{"compound": "Ca4TeSe3", "space_group": "P2/c", "method": "r²SCAN+rVV10 shifted to the HSE06 gap", "computed energy difference ΔE (absorption onset minus band gap) [eV]": 0.85, "direct absorption onset at α = 10 μm⁻¹ [eV]": 3.77, "direct absorption coefficient at 589 nm [per μm]": 0.00, "ideal PCE at 0.5 μm absorber thickness (direct transitions only) [%]": 1.4}
{"compound": "MgGaTiO4", "space_group": "P4122", "method": "r²SCAN+U", "E_f [eV atom⁻¹]": -2.82}
{"compound": "monoclinic Sr2EuReO6", "space_group": "C2/m, No. 12", "method": "r2SCAN", "E_f [eV atom⁻¹]": -2.73}
{"compound": "orthorhombic V12Rh3Ir", "space_group": "Pmmm, No. 47", "method": "r2SCAN", "reflectance (λ = 450 nm) [%]": 63, "reflectance (λ = 550 nm) [%]": 65, "reflectance (λ = 633 nm) [%]": 70, "reflectance (λ = 650 nm) [%]": 70}